DFT results

When ordered Sc0.25In0.5Al0.25N [P3m1, No. 156] is calculated with GW (G0W0@PBEsol), the calculated bandgap is 1.7 eV.